Computed values

At the PBE level, tetragonal CaGeSn2O6 (P4/mmm) (remark: doubtful) shows a hole effective mass (harmonic mean over directions) of 1.203 m_e.
At the PBEsol level, BaSr2Hf3O9 (P-3m1) (remark: doubtful) shows a hole effective mass (harmonic mean over directions) of 1.245 m_e.
According to optB88-vdW, Tl2As2TiS6 (P-3) has a hole effective mass (harmonic mean over directions) of 0.533 m_e.
According to PBEsol, MgCdSn2P4 (I-4) has a hole effective mass (harmonic mean over directions) of 0.189 m_e.
At the vdW-DF-C09 level, orthorhombic ordered Sn0.5Ge0.5Se0.5Te0.5 (Pmn21) (remark: doubtful: the gap is so narrow that the bands may be inverted) shows a hole effective mass (harmonic mean over directions) of 0.206 m_e.
According to r2SCAN+rVV10, monoclinic Hg2SO4 (P2/c) ((001)-plane biaxial strain: -3%, cell clamped out of plane) has a hole effective mass (harmonic mean over directions) of 0.503 m_e.
At the mBJ level, monoclinic ordered Ta0.75Nb0.25NO (Cm) ((001)-plane biaxial strain: +3%, cell clamped out of plane) (remark: doubtful) shows a hole effective mass (harmonic mean over directions) of 1.409 m_e.
At the vdW-DF-C09 level, tetragonal HfSiO4 (P-4m2) shows a hole effective mass (harmonic mean over directions) of 2.977 m_e.